Within PBEsol ΔSCF on r2SCAN+rVV10 geometries, an F atom (bonded to C; one of 2 alike) of intact adsorbed CHF3 on fluorinated monoclinic HfO2(001) with 7.6 × 10¹⁴ bridging F atoms/cm² (adsorbate coverage of 0.95 per nm²) (remark: not checked against measurements; one of several forms of this termination; the surface is metastable, as it has a lower form) is found to have a F 1s binding energy shift relative to F bonded to C in gas-phase CHF3 of -0.33 eV.

The reaction Si-O + NH3 → Si-NH2 + H-O of one molecule with one Si-O bond in a-TiSi2O6 (for one 1.66 Å Si–O bond chosen for a low-energy transition state, attacked Si bonded to 4 O, leaving O bonded to 1 Si and 1 Ti with a bond angle of 142°) was studied in r2SCAN on r2SCAN+rVV10 geometries (remark: the same calculation in r2SCAN+rVV10 missed its lab check on reaction energies; a learned potential made the glass; other bonds change too; the search is unsure in glasses with a metal; counted from a lower form of the glass), where its reaction energy relative to the gas-phase molecule and the pristine glass (negative = exothermic) equals 0.01 eV.

Within r2SCAN+rVV10, an MFM capacitor at V = 0 (film: Pca21 Hf0.5Zr0.5O2 (001), both electrodes: TaN (111) with Ta termination) (film of 8 cation layers, ordered alloy, rock-salt TaN strained to the film lattice, abrupt monodomain model, polarization zero in cubic fluorite, O deficit of 1/2 per outermost cation at the top interface, polarization pointing away from the top interface) (remark: the same calculation in HSE06 missed its lab check; an electrode reconstructed) is found to have an electron SBH at the interface on the tail side of the polarization vector of 1.28 eV, an electron barrier height for polarization directed toward the interface of 1.84 eV, a hole barrier height for polarization directed away from the interface of 3.34 eV and a hole barrier Φ_h at the interface with positive bound polarization charge of 2.78 eV.

Within r2SCAN+rVV10, the band of the rock of NH2 bonded to Si (mixed with the bend of CH bonded to two C and Ru; 2 modes per cell) at the reacting site after the step N-H* + Ru(EtCp)(dmpd) → N-Ru(EtCp)* + Hdmpd (dmpd = 2,4-dimethylpentadienyl) on β-Si3N4(0001) with 6.0 NH2 and 6.0 NH per nm² (1.5 nm² cell) (remark: such values missed their lab check in r2SCAN+rVV10; the product may have lower forms) is found to have a harmonic vibrational frequency (intensity-weighted average) of 907 1/cm and a harmonic freq. (deuterated, H → D) of 717 1/cm.

The reaction Si-C + CH3OH → Si-OCH3 + H-C of one molecule with one Si-C bond in H-free amorphous silicon oxycarbide with 9 at.% C (Si42C10O64 model) (at a representative 1.93 Å Si–C bond, with the attacked Si coordinated by 2 O and 2 C, and the leaving C by 4 Si at 109°, 113° and 117° to that bond) was studied in transition-state theory on r2SCAN+rVV10 (remark: not checked against measurements; the glass is a bond-switching model; other bonds change too; may be several orders of magnitude too high; no tunnelling or back reaction), where its log10(r/s⁻¹) for the per-bond rate r at 25 °C and an equilibrium gas pressure of 1 bar equals -53.6.

Within HISS, N on Si's site near the interface of pseudomorphic Si0.75Ge0.25 on Si(001) (in the Si0.75Ge0.25, 7.9 Å away from interface 1, site bonded to 1 germanium and 3 silicon atoms) (remark: one site in one model; the same calculation in HSE06 missed its lab check) is found to have a disproportionation energy U_eff for 2 D^q → D^(q+1) + D^(q−1), q = 0 of 0.65 eV.

A Mg substitutional on Ga complexed with a Fe substitutional on Ga (Mg_Ga–Fe_Ga) in monoclinic gallia (charge +1, spin 3/2, on the Ga site with 6 O at a mean 2.00 Å and the Ga site with 6 O at a mean 2.00 Å, about C1 symmetry, nucleus: O with 1 Fe at 1.91 Å and 3 Ga at 1.92 to 2.20 Å, 1.91 Å from the atom with the most spin) was studied in hybrid DFT (HSE06) (remark: the ground state is unsure), where its principal component of A(¹⁷O) with the smallest absolute value equals -7.37 MHz, its intermediate-magnitude principal value of the ¹⁷O hyperfine tensor equals -8.25 MHz, its principal component of A(¹⁷O) with the largest absolute value equals 9.21 MHz and its core spin-polarisation contribution to A_iso(¹⁷O) equals -3.98 MHz.

An ordered monolayer of the phosphonic acid C12H11O3P (R-PO(OH)2 → RPO3H* + ½ H2, R = biphenyl-4-yl) on unmodified platinum (111) (areal density 4.28 nm⁻², 2-molecule supercell) was studied in rev-vdW-DF2 (remark: this kind of calculation missed its lab check; such changes were mostly too negative), where its change in work function after coating (Δφ) equals -2.11 eV.

Within PBEsol ΔSCF on r2SCAN geometries, an Al atom (bonded to 4 O at 1.78 to 1.90 Å and 1 N at 1.95 Å; 2.4 Å into the amorphous Al2O3 from the electrode's outer plane) in a stack of amorphous Al2O3 sandwiched between TaN(001) electrodes (remark: atoms' shifts narrowly missed their lab check; one small model of the interface; the stack has a lower, rebuilt form; the shift's zero is unsure by a few tenths of an eV; the frozen core made Al's shifts 12% off in test molecules) is found to have an Al 2p binding energy shift relative to the average in amorphous Al2O3 at 3 to 5.5 Å from the metal of -0.17 eV, an Al 2p binding energy shift due to initial-state effects, relative to the mean over Al atoms in the amorphous Al2O3 lying 3 to 5.5 Å from the metal of 0.11 eV and a final-state part of the Al 2p CLS (vs. a-Al2O3 mean, 3–5.5 Å from the metal) of -0.28 eV.

C on O's site next to Mg on Zr's site in monoclinic ZrO2 (P21/c) (charge +1, spin 1/2, on the O site with 3 Zr at a mean 2.09 Å, about C1 symmetry, nucleus: C with 2 O at 1.36 to 1.40 Å, 1 Mg at 2.10 Å and 1 Zr at 2.36 Å, part of the defect and with the most spin) was studied in r2SCAN on HSE06 geometries (remark: this charge is never the stable one), where its Voronoi spin population of the atom equals 0.534 electrons.

Within B3LYP-D4/C-PCM, the third transition state in the aqueous oxidation of the Si-Si bond of SiF3-SiH2OH (a cluster model of silicon) by H2O2 (3 further explicit waters, etchant at 1 mol/L, multistep oxidation; at this point: 2 Si-O bonds form, Si-Si breaks, O-O breaks and H transfer) is found to have a length of the Si–Si bond to the leaving group of 2.432 angstrom and an imaginary frequency magnitude of 422 1/cm.

Within rev-vdW-DF2, the band of the Hf-O stretch of OH bonded to Hf and In (mixed with the bend of OH bonded to Ga and In; one mode per cell) at the reacting site before the step O-H* + O-HfCl3* → (O)2HfCl2* + HCl (earlier: HfCl4 binds at O-H and loses Cl as HCl) on amorphous InGaZnO4 with 6.9 OH/nm² (in-plane cell area of 1.2 nm²) (remark: such values missed their lab check in r2SCAN+rVV10; one small patch, and a learned potential made the glass) is found to have a vibrational frequency in the harmonic approximation of 511 1/cm.

Within DFT (r2SCAN), a single additional P atom in CoSi (cobalt monosilicide) (No. 198) (on a Si site, having kicked out the Si atom) is found to have a P offset from the closest perfect-lattice Si site of 0.55 angstrom.

amorphous Ru45Si30N25 (melt-quenched, atoms at rest) was studied in r2SCAN + Kubo-Greenwood on PBEsol geometries (remark: this method missed its lab check on glasses; the true value may be far higher, owing to localization; its elements have begun to separate, so it may depend on the cell's size; quenched so fast that a real film may be bonded otherwise; not fully relaxed; a learned potential made the glass), where its residual resistivity equals 322 μΩ-cm.

Ga diffusion via vacancies in CoSi2 (cobalt disilicide) (No. 225) (Si sublattice, paired with V_Si, rich limits at the elemental references or the onset of spontaneous vacancy formation, other compounds not considered) was studied in optB86b-vdW on r2SCAN geometries (remark: the same calculation in r2SCAN missed its lab check; a structure wasn't relaxed in its final electronic state; a saddle isn't fully relaxed; an upper bound; diffusion in real samples may be far faster), where its Co-rich activation energy for diffusion via equilibrium vacancies equals 3.01 eV and its Si-rich activation energy for diffusion via equilibrium vacancies equals 3.68 eV.

Within PBEsol on r2SCAN geometries, Li migration by the interstitial mechanism in HfB2 (P6/mmm) (remark: not checked against measurements) is found to have an E_m in the (001) plane of 0.73 eV and a barrier to long-range 3D migration of 1.74 eV.

An O atom (bonded to 1 In and 2 Ga; 3.90 Å from the defect) at interstitial H (charge +1; as a hydroxyl; nearest metals In at 2.6 Å, In at 2.7 Å, In at 2.7 Å, Ga at 2.8 Å and In at 3.0 Å) in amorphous In-Ga-Zn oxide (In:Ga:Zn = 3:2:1) was studied in DFT (r2SCAN) (remark: not checked against measurements; a learned potential made the glass; without the cell's charged background, about 0.2 eV higher per unit of positive charge; with the core hole its sign may differ), where its O 1s BE shift (initial state only) vs. mean O BE of the defect-free film equals 0.39 eV and its O 1s binding energy shift in the initial-state approximation, relative to the same atom without the defect equals 0.01 eV.

Within rev-vdW-DF2, an ordered monolayer of C6H6O (R-OH → RO* + ½ H2, R = phenyl) on unmodified iridium (111) (areal density 3.93 nm⁻², 2-molecule supercell) (remark: this kind of calculation missed its lab check; such changes were mostly too negative; a ring has leant over, and binds through its carbons) is found to have a change in work function after coating (Δφ) of -1.29 eV.

Within DFT (LDA), an antiparallel bilayer of GaSe-type AlSe on SnS2 midway between AbC AccA and AbC BaaB stacking (sites lettered from the bottom, anions in capitals, strained to a common lattice) (remark: not checked against measurements) is found to have an energy relative to AbC AccA stacking of 20.34 meV per unit cell, a distance from the top atomic plane of the lower layer to the bottom atomic plane of the upper layer of 3.121 angstrom and a ΔV (top vacuum − bottom vacuum) of 123.1 mV.

Within r2SCAN+rVV10, the reaction O-H* + SiH3(NiPr2) → O-SiH3* + HNiPr2 (first ligand exchange) on hydroxylated rutile-SnO2(110) carrying 4.7 terminal OH nm⁻² and 4.7 bridging OH nm⁻² (A = 1.29 nm² per surface cell) (remark: other bonds change too; sensitive to the slab's thickness) is found to have a ZPE correction to the activation barrier, relative to the adsorbed state of -0.07 eV, a ZPE correction to the transition state energy, referenced to the separated reactants of -0.06 eV and a ΔE_ZPE of the overall reaction, from separated reactants to separated products of 0.03 eV.

Within DFT (r2SCAN), an O atom (bonded to 1 In and 2 Ga; 2.81 Å from the defect) at an O vacancy with one H 2.3 Å away (charge -1; as H on metal; the missing O was bonded to 1 In and 3 Ga; the metals nearest to the vacant site are Ga at 1.6 Å, Ga at 1.7 Å, Ga at 2.3 Å, In at 2.7 Å and Ga at 3.3 Å) in amorphous InGaO_x (In/Ga = 1/2) (remark: not checked against measurements; a learned potential made the glass; metals trap two of the electrons, and in HSE06 such forms are almost never as stable as charge +1; without the cell's charged background, about 0.2 eV higher per unit of positive charge; with the core hole its sign may differ) is found to have an O 1s BE shift (initial state only) vs. mean O BE of the defect-free film of 0.42 eV and an O 1s binding energy shift in the initial-state approximation, relative to the same atom without the defect of 0.27 eV.

Within optB88-vdW//rev-vdW-DF2, the reaction Ti(CH3)2Cp2(g) → TiC(s) + 7 C(s) + 4 CH4(g) (remark: this method missed its lab check, putting depositions too far uphill) is found to have an electronic reaction energy ΔE_r of -5.45 eV, a free energy of reaction, ΔG_r, at 200 °C and a partial pressure of 1 bar for each gas of -7.22 eV, a free energy of reaction, ΔG_r, at 300 °C and a partial pressure of 1 bar for each gas of -7.56 eV and a free energy of reaction, ΔG_r, at 400 °C and a partial pressure of 1 bar for each gas of -7.87 eV.

Within r2SCAN+rVV10, the band of the antisymmetric Si-C stretch of CH3 bonded to Mo and Si (one mode per cell) at the reacting site after the step SiMe3(NMe2) → SiMe3* + NMe2* on Mo(110) (clean) (in-plane cell area of 1.1 nm²) (remark: not checked against measurements; the product may have lower forms) is found to have an IR intensity per cell with the field normal to the surface of 0.0 km/mol.

an extra N atom in amorphous TiN (mean over cells, at the highest saddle of the easiest endless path) was studied in DFT (r2SCAN) (remark: a learned potential made the glass), where its first-neighbour distance of N equals 1.56 angstrom and its number of nearest neighbours of N equals 4.

An O atom (bonded to 1 In and 2 Ga; 3.97 Å from the defect) at an O vacancy holding one H (charge +1; as H on metal; the missing O was bonded to 3 In and 1 Ga; nearest metals In at 2.0 Å, In at 2.1 Å, Ga at 2.4 Å, In at 2.6 Å and In at 3.8 Å) in amorphous InGaO_x (In/Ga = 1/1) was studied in LAK on r2SCAN geometries (remark: such values missed their lab check; a learned potential made the glass), where its ¹⁷O C_Q equals 3.85 MHz.

the gas-phase ligand exchange Pt(CH3)3Cp + AlCl3 → Pt(CH3)3Cl + AlCpCl2 was studied in PW6B95-D3(BJ)//ωB97X-D3(BJ) (remark: not checked against measurements), where its enthalpy of reaction at 298 K equals 84.3 kJ mol⁻¹.

Ta on Hf's site next to a vacancy of O in HfZrO4 (Pc) (polar orthorhombic phase, Hf and Zr in alternate (001) planes, charge -2, spin 1/2, on the O site with 1 Hf and 2 Zr at a mean 2.11 Å, about C1 symmetry, nucleus: Ta with 5 O at 2.04 to 2.38 Å and 1 Zr at 2.83 Å, part of the defect and with the most spin) was studied in hybrid DFT (HSE06), where its Voronoi spin population of the atom equals 0.623 electrons, its PAW-sphere s spin population of the atom equals 0.119 electrons, its d-projected spin magnetization within the atom's PAW sphere equals 0.543 electrons and its atomic f spin population ρ_f (PAW sphere) equals 0.002 electrons.

A Ga atom (bonded to 4 O; to 5 O without the defect; 2.84 Å from the defect) at an O vacancy holding one H (charge +1; as H on metal; the missing O was bonded to 1 In and 2 Ga; nearest metals Ga at 1.8 Å, In at 1.9 Å, Ga at 2.8 Å, Ga at 3.3 Å and Ga at 3.4 Å) in amorphous oxide with a metal composition of In:Ga:Zn = 2:3:1 was studied in LAK on r2SCAN geometries (remark: such values missed their lab check; a learned potential made the glass), where its ⁷¹Ga quadrupolar coupling constant C_Q equals -26.9 MHz.

Within DD-r2SCAN, Zr on Si's site next to a vacancy of O in α-quartz SiO2 (P3221) (net spin 1 μB at charge +1 and 0 μB at charge 0) (remark: one charge is never the lowest (negative U); such barriers missed their lab check, and real ones can be far lower) is found to have a classical barrier for hole capture at charge state 0 (configuration-coordinate diagram) of 1.89 eV and a hole capture barrier from Marcus theory (initial charge state 0) of 1.28 eV.

The ligand transfer F* + B(CH3)3 → CH3* + BF(CH3)2, which hands CH3 to a top Al atom (originally bonded to 6 F) on 6-coordinate surface site on α-AlF3(01-12) (surface area of 1.92 nm² per cell) was studied in r2SCAN+rVV10 (remark: the saddle may be that of another motion), where its ZPE correction to the activation energy from the adsorbed state equals -0.04 eV and its ZPE correction to the transition-state energy (vs. separated reactants) equals 0.04 eV.

Within RPBE//r2SCAN+rVV10, the reaction Mg(acnac)* + Cl* + Hacnac(g) → Mg(acnac)2* + HCl(g) (acnac = 4-iminopent-2-en-2-olate) at a top Mg atom (originally bonded to 5 Cl) on MgCl2(10-14) (surface area of 1.56 nm² per cell) (remark: not checked against measurements) is found to have an energy change on ligand uptake of 1.01 eV.

Within PBEsol ΔSCF on r2SCAN+rVV10 geometries, an O atom (bonded to C, and to Ta of the surface) of intact adsorbed EtCOOH on bare cubic TaN(100), distorted (coverage 0.65 per nm²) (remark: not checked against measurements; the thin slab distorts; the surface is metastable, as it has a lower form; the slab is probably too thin, so it may be 0.4 eV off; at best metastable, as a reacted form is lower) is found to have a core-level O 1s binding-energy shift (relative to O bonded to C in gaseous EtCOOH, after adding the adsorbate-free surface's work function) of -2.77 eV.